First-principles data

vdW-DF-C09 predicts that Au5CuSn6 (10-10) (#164) (7.5 Å film) (remark: doubtful: it includes the strain energy of another functional's geometry) has an E_surf of 1.07 J/m².
LDA predicts that BAlAsBi (11-20) (#160) (7.9 Å film) has an E_surf of 0.85 J/m².
PET-MAD-S 1.6 (machine-learned potential) predicts that the (11-20) surface of MgCdZn3Se5 (R3m) (6.1 Å film) has an E_surf of 0.43 J/m².
LDA gives NiCuIn (11-20) (#156) (4.3 Å film) (remark: doubtful: it includes the strain energy of another functional's geometry) an E_surf of 1.46 J/m².
MACE-MPA-0 (machine-learned potential) predicts that ZrTiSi2 (100) (#31) (7.5 Å film) has an E_surf of 1.87 J/m².
SevenNet-0 (machine-learned potential) gives NiCu2Al (110) (#216) (4.0 Å film) an E_surf of 1.45 J/m².
PET-OMat-S (machine-learned potential) predicts that the (100) surface of LiLaVO4 (P4/nmm) (3.8 Å film) has an E_surf of 0.65 J/m².
PBEsol predicts that AuGaTe2 (11-20) (#156) (8.8 Å film) (remark: doubtful: it includes the strain energy of another functional's geometry) has an E_surf of 0.01 J/m².
r2SCAN gives Mg3P2 (111) (#224) (10.4 Å film) an E_surf of 0.49 J/m².
SevenNet-l3i5 (machine-learned potential) predicts that the (110) surface of RhCoAl2 (P4/mmm) (4.2 Å film) has an E_surf of 1.78 J/m².
PET-MAD-S 1.6 (machine-learned potential) gives MgGeN2 (11-20) (#160) (8.0 Å film) an E_surf of 1.36 J/m².
MACE-MPA-0 (machine-learned potential) predicts that NiAg2Al5 (110) (#25) (11.6 Å film) has an E_surf of 0.64 J/m².
PBE predicts that the (100) surface of CuAlH4 (Cmmm) (8.8 Å film) has an E_surf of 0.90 J/m².
PBEsol+D3 predicts that Ga5P2As3 (100) (#44) (5.9 Å film) (remark: doubtful: it includes the strain energy of another functional's geometry) has an E_surf of 0.98 J/m².
PBE+D3 gives the (100) surface of In4GaP2As3 (Imm2) (4.2 Å film) (remark: doubtful: it includes the strain energy of another functional's geometry) an E_surf of 0.57 J/m².
PET-MAD-S 1.6 (machine-learned potential) predicts that the (010) surface of Pb3Cd2Se5 (C2/m) (9.0 Å film) has an E_surf of 0.26 J/m².